| crystal | space group | system | method | remark | result |
|---|---|---|---|---|---|
| beta-Si3N4 | P63/m | Fe on Si's site, charge -2, spin 2, about Cs symmetry, nucleus: N with 2 Si at 1.66 Å and 1 Fe at 1.97 Å, 1.97 Å from the atom with the most spin | r²SCAN on HSE06 geometries | in a test radical the isotropic part was over 25% off the all-electron value | isotropic ¹⁴N hyperfine coupling a 4.24 MHz; axial ¹⁴N hyperfine coupling b (A∥ = a + 2b) 0.59 MHz |
| N2OSi2 | #36 | N_O-Va_O associate, charge +2, spin 1/2, about Cs symmetry, nucleus: N with 2 Si at 1.68 Å, part of the defect and with the most spin | DD-PBE0 on HSE06 geometries | - | isotropic ¹⁴N hyperfine coupling a 28.0 MHz; axial ¹⁴N hyperfine coupling b (A∥ = a + 2b) 38.4 MHz; quadrupole coupling eQVzz/h of ¹⁴N 5.60 MHz; net spin on the atom (in its Voronoi cell) 0.838 electrons |
| wurtzite GaN | P63mc | Mn on Ga's site, charge 0, spin 2, about C3v symmetry, nucleus: N with 3 Ga at 1.92 to 1.96 Å and 1 Mn at 2.00 Å, 2.0 Å from the atom with the most spin, mean of 3 alike | hybrid DFT (HSE06) | - | isotropic ¹⁴N hyperfine coupling a 2.65 MHz; axial ¹⁴N hyperfine coupling b (A∥ = a + 2b) -0.70 MHz; quadrupole coupling eQVzz/h of ¹⁴N -1.19 MHz; field-gradient asymmetry η 0.50; net spin on the atom (in its Voronoi cell) 0.054 electrons; net s spin on the atom (in its PAW sphere) 0.003 electrons |
| wurtzite AlN | #186 | O_N-H_i associate, charge +1, spin 1/2, about Cs symmetry, nucleus: N with 4 Al at 1.89 to 1.91 Å and 1 H at 2.08 Å, 2.08 Å from the atom with the most spin, mean of 2 alike | hybrid DFT (HSE06) | this charge is never the stable one | isotropic ¹⁴N hyperfine coupling a 15.5 MHz; axial ¹⁴N hyperfine coupling b (A∥ = a + 2b) 4.62 MHz; quadrupole coupling eQVzz/h of ¹⁴N 0.44 MHz; field-gradient asymmetry η 0.17; net spin on the atom (in its Voronoi cell) 0.084 electrons; net s spin on the atom (in its PAW sphere) 0.006 electrons |